DFT results

crystal & case & theory & remark & Co solute magnetic moment [μB] \\
\hline
Co-doped (11$\bar{2}$1)[1$\bar{1}$00] symmetric tilt grain boundary in hcp Ru & replacing Ru, 1.19 solute atoms per nm² & DFT-r2SCAN & the functionals differ on the solute's moment & 1.78 \\